First-principles data

r2SCAN+rVV10 with HSE06 band edges predicts that GeSe(100) [Pnma]/Si3N4(10-10) [P63/m] has a valence offset (film less substrate) of 1.67 eV and a conduction offset (film less substrate) of -2.79 eV.
r2SCAN+rVV10 gives monolayer Bi2Te3 contacted by Ni(111) a unrelaxed work of separation of 1.421 J/m², a spacing of 2.195 Å, a work function of the contact of 5.026 eV and a change of vacuum level on adding the sheet of -0.547 eV.